First-principles data

tetragonal ZnNi$_{12}$Sb$_{3}$ (space group P4/mmm, no. 123) by r2SCAN => single-crystal elastic constant C11 279 GPa, single-crystal elastic constant C12 133 GPa, single-crystal elastic constant C13 156 GPa, single-crystal elastic constant C33 250 GPa, single-crystal elastic constant C44 99.8 GPa, single-crystal elastic constant C66 86.3 GPa
triclinic magnesium cobalt diphosphate (space group P-1, no. 2) by r²SCAN+U => single-crystal elastic constant C24 -5.2 GPa, single-crystal elastic constant C25 14.7 GPa, single-crystal elastic constant C26 7.4 GPa, single-crystal elastic constant C34 1.1 GPa, single-crystal elastic constant C35 2.5 GPa, single-crystal elastic constant C36 -7.3 GPa
MgPd5Ag2 (space group I4/mmm) by r2SCAN => single-crystal elastic constant C11 173 GPa, single-crystal elastic constant C12 128 GPa, single-crystal elastic constant C13 123 GPa, single-crystal elastic constant C33 176 GPa, single-crystal elastic constant C44 69.7 GPa, single-crystal elastic constant C66 66.9 GPa
tetragonal Rh$_{4}$TiLa$_{2}$Sb$_{3}$ (space group P-4m2, no. 115) by r2SCAN => single-crystal elastic constant C11 179 GPa, single-crystal elastic constant C12 71.8 GPa, single-crystal elastic constant C13 111 GPa, single-crystal elastic constant C33 180 GPa, single-crystal elastic constant C44 41.1 GPa, single-crystal elastic constant C66 34.4 GPa
orthorhombic V$_{2}$AuS$_{4}$ (space group Imm2, no. 44) by r2SCAN => single-crystal elastic constant C44 8.5 GPa, single-crystal elastic constant C55 50.9 GPa, single-crystal elastic constant C66 12.4 GPa
LaMg2Pt (space group Cmcm) by r2SCAN => single-crystal elastic constant C11 91.6 GPa, single-crystal elastic constant C12 50.5 GPa, single-crystal elastic constant C13 57.9 GPa, single-crystal elastic constant C22 114 GPa, single-crystal elastic constant C23 35.6 GPa, single-crystal elastic constant C33 86.5 GPa
orthorhombic Sc$_{7}$Sb$_{2}$Te$_{2}$ (space group Imm2, no. 44) by r2SCAN => single-crystal elastic constant C11 115 GPa, single-crystal elastic constant C12 59.7 GPa, single-crystal elastic constant C13 46.0 GPa, single-crystal elastic constant C22 99.3 GPa, single-crystal elastic constant C23 54.8 GPa, single-crystal elastic constant C33 117 GPa
orthorhombic CoW$_{3}$B$_{3}$ (space group Cmcm, no. 63) by r2SCAN => single-crystal elastic constant C44 215 GPa, single-crystal elastic constant C55 257 GPa, single-crystal elastic constant C66 254 GPa
cubic BiInNi (space group F-43m, no. 216) by r2SCAN => single-crystal elastic constant C11 140 GPa, single-crystal elastic constant C12 53.2 GPa, single-crystal elastic constant C44 22.9 GPa
monoclinic VKTeO$_{5}$ (space group P2$_{1}$/c, no. 14) by r2SCAN => single-crystal elastic constant C44 20.1 GPa, single-crystal elastic constant C55 33.8 GPa, single-crystal elastic constant C66 20.9 GPa, single-crystal elastic constant C15 18.9 GPa, single-crystal elastic constant C25 5.6 GPa, single-crystal elastic constant C35 16.8 GPa
triclinic C$_{9}$H$_{13}$N$_{4}$NdO$_{9}$ (space group P-1, no. 2) by r²SCAN+rVV10 => single-crystal elastic constant C24 -8.6 GPa, single-crystal elastic constant C25 1.3 GPa, single-crystal elastic constant C26 16.5 GPa, single-crystal elastic constant C34 -15.9 GPa, single-crystal elastic constant C35 13.5 GPa, single-crystal elastic constant C36 -1.9 GPa
tetragonal Ir$_{5}$Ru$_{2}$Mn (space group I4/mmm, no. 139) by r2SCAN => single-crystal elastic constant C11 527 GPa, single-crystal elastic constant C12 233 GPa, single-crystal elastic constant C13 205 GPa, single-crystal elastic constant C33 522 GPa, single-crystal elastic constant C44 230 GPa, single-crystal elastic constant C66 265 GPa
Sr3HoRhO6 (space group R-3c) by r2SCAN => single-crystal elastic constant C11 190 GPa, single-crystal elastic constant C12 77.0 GPa, single-crystal elastic constant C13 70.0 GPa, single-crystal elastic constant C33 272 GPa, single-crystal elastic constant C44 69.8 GPa, single-crystal elastic constant C14 10.9 GPa
C14 V$_{2}$Zr by r2SCAN (remark: elastically unstable) => single-crystal elastic constant C11 118 GPa, single-crystal elastic constant C12 133 GPa, single-crystal elastic constant C13 90.0 GPa, single-crystal elastic constant C33 136 GPa, single-crystal elastic constant C44 12.0 GPa
monoclinic P$_{2}$S$_{7}$ (space group P2$_{1}$/c, no. 14) by r²SCAN+rVV10 => single-crystal elastic constant C46 -0.6 GPa
monoclinic potassium lead chloride (space group P2$_{1}$/c, no. 14) by r²SCAN+rVV10 => single-crystal elastic constant C46 0.2 GPa
monoclinic AgMo$_{3}$O$_{14}$P$_{2}$ (space group P2$_{1}$/m, no. 11) by r²SCAN+U => single-crystal elastic constant C11 71.5 GPa, single-crystal elastic constant C12 21.4 GPa, single-crystal elastic constant C13 48.1 GPa, single-crystal elastic constant C22 224 GPa, single-crystal elastic constant C23 27.7 GPa, single-crystal elastic constant C33 155 GPa
Y2Cr2Si2C (space group C2/m) by r2SCAN => single-crystal elastic constant C44 105 GPa, single-crystal elastic constant C55 81.2 GPa, single-crystal elastic constant C66 79.6 GPa, single-crystal elastic constant C15 20.5 GPa, single-crystal elastic constant C25 -0.4 GPa, single-crystal elastic constant C35 -9.4 GPa
monoclinic Pd$_{2}$Mg$_{3}$La$_{2}$ (space group C2/m, no. 12) by r2SCAN => single-crystal elastic constant C11 99.4 GPa, single-crystal elastic constant C12 51.5 GPa, single-crystal elastic constant C13 36.5 GPa, single-crystal elastic constant C22 79.3 GPa, single-crystal elastic constant C23 51.8 GPa, single-crystal elastic constant C33 76.1 GPa
orthorhombic PtCa$_{2}$O$_{4}$ (space group Cmmm, no. 65) by r2SCAN => single-crystal elastic constant C44 33.4 GPa, single-crystal elastic constant C55 61.4 GPa, single-crystal elastic constant C66 36.5 GPa
monoclinic C$_{13}$H$_{16}$O (space group Cc, no. 9) by r²SCAN+rVV10 => single-crystal elastic constant C44 11.2 GPa, single-crystal elastic constant C55 7.0 GPa, single-crystal elastic constant C66 5.2 GPa, single-crystal elastic constant C15 2.0 GPa, single-crystal elastic constant C25 0.3 GPa, single-crystal elastic constant C35 0.5 GPa
orthorhombic cesium orthophosphate (space group Pnma, no. 62) by r2SCAN => single-crystal elastic constant C11 51.2 GPa, single-crystal elastic constant C12 26.4 GPa, single-crystal elastic constant C13 25.3 GPa, single-crystal elastic constant C22 43.9 GPa, single-crystal elastic constant C23 22.9 GPa, single-crystal elastic constant C33 41.4 GPa
orthorhombic Y$_{3}$Ca$_{3}$Si$_{4}$ (space group Amm2, no. 38) by r2SCAN => single-crystal elastic constant C44 42.2 GPa, single-crystal elastic constant C55 50.2 GPa, single-crystal elastic constant C66 53.2 GPa
orthorhombic Zn$_{2}$BaSb$_{2}$ (space group Pnma, no. 62) by r²SCAN+rVV10 => single-crystal elastic constant C44 26.2 GPa, single-crystal elastic constant C55 21.3 GPa, single-crystal elastic constant C66 26.6 GPa
monoclinic NbCaSi$_{2}$O$_{7}$ (space group C2, no. 5) by r2SCAN => single-crystal elastic constant C44 75.2 GPa, single-crystal elastic constant C55 95.3 GPa, single-crystal elastic constant C66 65.9 GPa, single-crystal elastic constant C15 -21.5 GPa, single-crystal elastic constant C25 39.3 GPa, single-crystal elastic constant C35 8.8 GPa
triclinic AlNb$_{2}$Ta$_{8}$ (space group P-1, no. 2) by r2SCAN => single-crystal elastic constant C45 11.4 GPa, single-crystal elastic constant C46 -9.2 GPa, single-crystal elastic constant C56 -1.1 GPa
monoclinic C$_{14}$H$_{14}$CdN$_{2}$O$_{5}$S$_{2}$ (space group C2/c, no. 15) by r²SCAN+rVV10 => single-crystal elastic constant C44 5.7 GPa, single-crystal elastic constant C55 7.9 GPa, single-crystal elastic constant C66 4.2 GPa, single-crystal elastic constant C15 -13.9 GPa, single-crystal elastic constant C25 -2.1 GPa, single-crystal elastic constant C35 2.0 GPa
Na3IrH6 (space group Pnma) by r2SCAN => single-crystal elastic constant C11 60.7 GPa, single-crystal elastic constant C12 6.3 GPa, single-crystal elastic constant C13 22.1 GPa, single-crystal elastic constant C22 68.7 GPa, single-crystal elastic constant C23 19.2 GPa, single-crystal elastic constant C33 60.9 GPa
monoclinic VGdO$_{3}$ (space group Pc, no. 7) by r²SCAN+U => single-crystal elastic constant C44 57.3 GPa, single-crystal elastic constant C55 47.2 GPa, single-crystal elastic constant C66 49.5 GPa, single-crystal elastic constant C15 -4.3 GPa, single-crystal elastic constant C25 -3.4 GPa, single-crystal elastic constant C35 -1.8 GPa
monoclinic Ba$_{6}$Te$_{3}$SeS$_{2}$ (space group C2/m, no. 12) by r²SCAN+rVV10 => single-crystal elastic constant C44 30.6 GPa, single-crystal elastic constant C55 30.6 GPa, single-crystal elastic constant C66 21.8 GPa, single-crystal elastic constant C15 -10.8 GPa, single-crystal elastic constant C25 10.8 GPa, single-crystal elastic constant C35 0.0 GPa
orthorhombic RhTi$_{3}$C (space group Cmcm, no. 63) by r2SCAN => single-crystal elastic constant C44 36.1 GPa, single-crystal elastic constant C55 72.2 GPa, single-crystal elastic constant C66 39.9 GPa
monoclinic PbS$_{3}$ (space group P2$_{1}$/m, no. 11) by r²SCAN+rVV10 => single-crystal elastic constant C46 -1.9 GPa